tetragonal BFO by DFT (PBEsol) (remark: not the ground state) → ρ$_{calc}$ 7.927 g/cm³, nearest-neighbor distance averaged over all atoms 1.980 Å, lattice parameter along the a axis 3.698 Å, c-axis lattice parameter 4.792 Å, average of the 6 shortest interatomic distances from the Fe site 2.122 Å [experiment: BiFeO3 (rhombohedral R3c): density = 8.33 g/cm³ (powder, X-ray density, XRD Rietveld)]
In$_{3}$V$_{3}$N$_{8}$ (space group P$\bar{6}$, #174) by DFT (PBEsol) → ρ$_{calc}$ 4.909 g/cm³, nearest-neighbor distance averaged over all atoms 1.844 Å, lattice parameter along the a axis 8.553 Å, c-axis lattice parameter 3.254 Å, average of the 4 shortest interatomic distances from the In site 2.119 Å
Hf2TaNbC4 (space group Imm2) by DFT (PBE) → ρ$_{calc}$ 11.91 g/cm³, nearest-neighbor distance averaged over all atoms 2.259 Å, lattice parameter along the a axis 4.556 Å, lattice parameter b 4.556 Å, c-axis lattice parameter 18.24 Å
LuYAl₂O₆ (space group Fm3̄m, No. 225) by DFT (PBEsol) → ρ$_{calc}$ 7.021 g/cm³, nearest-neighbor distance averaged over all atoms 1.980 Å, lattice parameter along the a axis 7.315 Å, average of the 12 shortest interatomic distances from the Lu site 2.586 Å
ZrWSi (space group P$\bar{6}$2m, #189) by r2SCAN meta-GGA → ρ$_{calc}$ 10.01 g/cm³, nearest-neighbor distance averaged over all atoms 2.635 Å, lattice parameter along the a axis 7.043 Å, c-axis lattice parameter 3.512 Å, average of the 12 shortest interatomic distances from the W site 2.892 Å
In4Ga3Sb7 (space group R3m), R3m order with 43% unlike pairs by DFT (PBEsol) → ρ$_{calc}$ 5.628 g/cm³, nearest-neighbor distance averaged over all atoms 2.712 Å, lattice parameter along the a axis 4.490 Å, c-axis lattice parameter 77.10 Å
ZrTi$_{3}$Se$_{8}$ (space group C222, #21) by r2SCAN meta-GGA → ρ$_{calc}$ 4.984 g/cm³, nearest-neighbor distance averaged over all atoms 2.543 Å, lattice parameter along the a axis 7.288 Å, lattice parameter b 10.86 Å, c-axis lattice parameter 7.294 Å, average of the 3 shortest interatomic distances from the Se site 2.575 Å
KBiHf2O6 (space group Pmm2) by DFT (PBEsol) → ρ$_{calc}$ 8.381 g/cm³, nearest-neighbor distance averaged over all atoms 2.136 Å, lattice parameter along the a axis 4.068 Å, lattice parameter b 8.251 Å, c-axis lattice parameter 4.138 Å, average of the 12 shortest interatomic distances from the Bi site 2.840 Å
RbLiNb$_{2}$O$_{6}$ (space group R3, #146) by DFT (PBE) → ρ$_{calc}$ 3.747 g/cm³, nearest-neighbor distance averaged over all atoms 2.004 Å, lattice parameter along the a axis 5.365 Å, c-axis lattice parameter 19.96 Å, average of the 6 shortest interatomic distances from the Rb site 2.941 Å
calcium dihydride (space group Fm$\bar{3}$m, #225) by DFT (PBEsol) → ρ$_{calc}$ 1.808 g/cm³, nearest-neighbor distance averaged over all atoms 2.324 Å, lattice parameter along the a axis 5.368 Å, average of the 4 shortest interatomic distances from the H site 2.324 Å [experiment: CaH2 (orthorhombic, Pnma): density = 1.9 g/cm³ (calculated from unit cell)]
NiIr (space group R$\bar{3}$m, #166) by DFT (PBE) → ρ$_{calc}$ 16.14 g/cm³, nearest-neighbor distance averaged over all atoms 2.594 Å
lead monoxide (space group Fm$\bar{3}$m, #225) by rev-vdW-DF2 → ρ$_{calc}$ 10.39 g/cm³, nearest-neighbor distance averaged over all atoms 2.613 Å, lattice parameter along the a axis 5.226 Å, shortest interatomic distance involving Pb 2.613 Å [experiment: PbO (litharge, tetragonal, P4/nmm): density = 9.334 g/cm³ (X-ray)]
RuPdSi$_{2}$ (space group P2$_{1}$, #4) by DFT (PBEsol) → ρ$_{calc}$ 8.349 g/cm³, nearest-neighbor distance averaged over all atoms 2.450 Å, lattice parameter along the a axis 4.716 Å, lattice parameter b 4.708 Å, c-axis lattice parameter 4.726 Å, β (conventional cell) 91.72 deg
B$_{6}$AsSb$_{5}$ (space group Cm, #8) by DFT (PBEsol) → ρ$_{calc}$ 6.031 g/cm³, nearest-neighbor distance averaged over all atoms 2.198 Å, lattice parameter along the a axis 12.10 Å, lattice parameter b 3.649 Å, c-axis lattice parameter 10.33 Å, β (conventional cell) 115.2 deg
Rb$_{5}$AgTe$_{3}$ (space group P$\bar{6}$2m, #189) by r2SCAN meta-GGA → ρ$_{calc}$ 3.442 g/cm³, nearest-neighbor distance averaged over all atoms 3.252 Å, lattice parameter along the a axis 9.816 Å, c-axis lattice parameter 5.308 Å, average distance from the Rb site to its first coordination shell 3.685 Å
HfSiC$_{2}$ (space group P3m1, #156) by r2SCAN meta-GGA → ρ$_{calc}$ 7.361 g/cm³, nearest-neighbor distance averaged over all atoms 1.889 Å, lattice parameter along the a axis 3.226 Å, c-axis lattice parameter 17.32 Å, average distance from the Hf site to its first coordination shell 2.337 Å